Computed values

With DD-RSH-CAM, we obtain for a strontium atom occupying a calcium lattice site in tetragonal WCaO$_4$ (doped with 25% strontium) a calculated max. energy gap near E$_F$ of 7.115 eV and a calculated HOMO-LUMO gap of 7.115 eV.